With r2SCAN, we obtain for the (31$\bar{1}$) face of RbTlBiF$_6$ (rubidium thallium bismuth fluoride) (space group P2$_1$/c, #14) (remark: perhaps lowered by a distortion) an E$_{surf}$ of 0.23 J/m².